DFT results

compound, symmetry, system, theory, remark, result
(0001)-oriented β-Si₃N₄ with 6.0 NH₂ and 6.0 NH surface species per nm², -, "band of the symmetric Si-N stretch of NH bonded to two Si (mixed with the rock of CH3 bonded to Si; symmetric Si-C stretch of CH3 bonded to Si; one mode per cell) at the reacting site after the step N-H* + SiMe3Cl → N-SiMe2Cl* + CH4, computational cell 1.5 nm² in area", HSE06-D3(BJ), "such values missed their lab check in r2SCAN+rVV10; the product may have lower forms; less sure, as it couples to atoms that were held", harmonic wavenumber 730 cm-1
"TiCl₄ on CH₃-covered, Al-terminated Al₃Ti(110) (CH₃ coverage 7.1 nm⁻²)", -, slab area 1.4 × 10⁻¹⁴ cm² per cell, optB88-vdW//rev-vdW-DF2, the same calculation in rev-vdW-DF2 missed its lab check on clean surfaces; the layer has a lower arrangement that the search missed; the layer is metastable; it binds differently on the clean surface, change in adsorption energy from the clean surface (positive if weaker) 1.89 eV
CuCl (110) surface, -, "ligand transfer Cl* + Hacnac → acnac* + HCl (acnac = 4-iminopent-2-en-2-olate), which hands acnac to a top Cu atom (originally bonded to 3 Cl), periodic surface cell, 1.60 nm² in area", HSE06-D3(BJ)//r2SCAN+rVV10, "not checked against measurements; the whole slab distorted, so it may not be the real surface", "reaction energy (from the separated reactants to the separated products, in the surface's lowest form found) 0.64 eV"
ZrB2, P6/mmm, In on Zr's site, optB86b-vdW on r2SCAN geometries, not checked against measurements; may not be converged with the cell's size, solution energy (against bulk In and bulk Zr) 5.73 eV
near-interface Ge DB (three Ge back bonds) with extra Cl in SiO₂/Ge(001), -, "in the germanium, 1.0 Å away from interface 2", r²SCAN, one site in one model; shallow levels aren't counted; a lower structure may be missing, stable charge across the gap of Ge 0.00 e
"aqueous oxidation of the Si-Si bond of Si(OH)-Si at a corner of a ten-atom cage cut from silicon and capped with H, as on a (111) face (a cluster model of silicon) by H2SO5", -, "multi-step oxidation pathway, 3 extra explicit waters, 1 mol L⁻¹ pre-associated etchant", r2SCAN-D4/SMD//B3LYP-D4, "this method missed its lab check; in ωB97M-V/SMD it lies below a neighboring minimum, so is no barrier from that side", "Gibbs energy of the first transition state relative to the separated reactants (Si-O forms and 2 H transfers, 25 °C) 72.2 kJ/mol"
gas-phase ion-pair formation e⁻ + MnCp(CO)2(PH3) → Mn(CO)2(PH3)⁺ + Cp⁻ + e⁻, -, -, PBE0-D3(BJ)//ωB97X-D3(BJ), not checked against measurements; the double hybrid and the other functionals disagree, thermochemical threshold energy at 0 K 8.37 eV
metathesis reaction MoO(CH₃)₃Cl + Al(CH₃)₃ → MoO(CH₃)₄ + Al(CH₃)₂Cl in the gas phase, -, -, ωB97X-D3(BJ), -, Mo-C distance (new bond in the first product) 2.11 Å; Mo-C Mayer bond order (new bond in the first product) 1.07; Hirshfeld charge on the Mo in the first product 0.82 e; Al-Cl distance (new bond in the second product) 2.11 Å; Al-Cl Mayer bond order (new bond in the second product) 1.14; Hirshfeld charge on the Al in the second product 0.58 e
CHOH adsorbed on Cl-precovered Ir(111) with 7.8 Cl atoms per nm², -, slab area 1.03 × 10⁻¹⁴ cm² per cell, rev-vdW-DF2, "this method missed its lab check on clean surfaces; the layer rearranges into a higher form than its reference, and a lower one may exist; the search may have missed a lower arrangement of the layer", "formation energy (against CH4(g), H2O(g) and H2(g)) 1.14 eV; change in adsorption energy from the clean surface (positive if weaker) 0.21 eV"
4H-SiC, No. 186, "Ta in an interstitial position, 4H polytype, charge +2, spin 1/2, about Cs symmetry, nucleus: Ta with 6 C at 2.03 to 2.50 Å and 5 Si at 2.26 to 2.51 Å, part of the defect and with the most spin", HSE, "transition-metal guests' couplings missed their lab check; much of the isotropic part may be the PAW potential's error; the PAW potential made test molecules' isotropic parts too large; the orbital term is left out, and may be large; the isotropic part lacks core polarization; in a test radical the isotropic part was over 25% off the all-electron value", isotropic ¹⁸¹Ta hyperfine coupling a -175 MHz
"Si(100)-(2×1), with one F on each dimer atom", -, "etch step (*Si)2SnF2 → the surface without it + SnF2(g) (SnF2 leaving; once the site has reacted with 1 F2; Sn in place of the reacting Si atom), 1.18 nm² cell", HSE06-D3(BJ)//r2SCAN+rVV10, r2SCAN+rVV10 missed its lab check on desorption, reaction energy (to the separated products) 2.21 eV
(CH₃)₃CNH₂(ads) → (CH₃)₃CNH(ads) + H(ads) on Mo(110) at a CH₂CHCH₂ precoverage of 2.7 nm⁻², -, slab area 1.12 × 10⁻¹⁴ cm² per cell, RPBE//rev-vdW-DF2, "the barrier may be too high, as the path starts above the reactants' lowest state; any barrier to entering the layer is left out", energy of the transition state relative to the gas-phase reactant 1.31 eV
"Ti in fcc Rh: grain-boundary diffusion, Σ9 (221)[1-10] symmetric tilt", -, -, r²SCAN, this method missed its lab check, energy of the substitutional Ti above the most stable state of Ti there 0.00 eV; energy of the pair of substitutional Ti and a vacancy on Rh sites above the most stable state of Ti there 1.40 eV; energy of the Ti interstitial or interstitialcy above the most stable state of Ti there 1.80 eV
amorphous GaZnO_x (Ga/Zn = 1/1), -, "Ga atom (bonded to 4 O; 3.37 Å from the defect) at interstitial H (charge +1; as a hydroxyl; nearest metals Zn at 2.4 Å, Zn at 2.4 Å, Zn at 2.6 Å, Ga at 2.7 Å and Zn at 2.7 Å)", r²SCAN, "not checked against measurements; a learned potential made the glass; includes a lasting rearrangement of the glass; without the cell's charged background, about 0.2 eV higher per unit of positive charge; with the core hole its sign may differ", initial-state Ga 1s binding-energy shift (relative to its element's mean in the defect-free film) 0.59 eV; initial-state Ga 1s binding-energy shift (relative to the same atom without the defect) 0.12 eV
"MoO2Cl2 adsorbed on fluorinated anatase TiO2(001), with 4.7 terminal F per nm²", -, "coverage 0.78 per nm², intact", r2SCAN+rVV10, not checked against measurements; the real surface's reconstruction is left out, adsorption energy (negative if bound) -1.45 eV
isolated Ge adatom on single-layer WS₂, -, -, r2SCAN+rVV10, this method missed its lab check on barriers, hopping diffusion barrier in the easiest direction 0.429 eV